Q: What does r²SCAN give for SiC [F-43m] (in shear on (001) along [110], other stresses relaxed)?
A: The relative volume change at 21% shear strain is 2.0 %, the relative volume change at 24.5% shear strain is 2.8 %, the relative volume change at 28% shear strain is 4.6 %, the relative volume change at 28.5% shear strain is 4.8 % and the relative volume change at 28.9% shear strain is 5.3 %.

Task: estimate the r²SCAN result for orthorhombic CMo2 [Pbcn] (ζ-Fe2N-type structure (a < c < b), uniaxial tension along [010], other stresses relaxed).
Answer: dilatation at 1% applied strain in tension 0.5 %, dilatation at 2.5% applied strain in tension 1.1 %, dilatation at 5% applied strain in tension 2.3 %, dilatation at 7.5% applied strain in tension 3.5 % and dilatation at 10% applied strain in tension 4.7 %

Q: What does r²SCAN give for tetragonal Al3Nb [I4/mmm] (D0₂₂ structure, uniform hydrostatic tensile loading)?
A: The change in volume at 12% average linear strain is 40.5 %, the change in volume at 14% average linear strain is 48.1 %, the change in volume at 16% average linear strain is 56.1 %, the change in volume at 18% average linear strain is 64.2 % and the change in volume at 20% average linear strain is 72.7 %.

Q: What does r²SCAN give for cubic AlCo [Pm-3m] (stretched along [110], otherwise unconstrained) (remark: run without spin, though a magnetic state lies lower at the highest stress; past the first instability in r2SCAN)?
A: The dilatation at 27.5% applied strain in tension is 20.7 % and the dilatation at 30% applied strain in tension is 22.7 %.